Simulation summary

aluminum monoxycarbide (Al<sub>2</sub>CO) (No. 115), ε<sub>biax</sub> = -1% in the (001) plane by PBEsol (remark: without LO-TO splitting) => highest phonon wavenumber at q = 0 (without LO–TO splitting) 812 cm^-1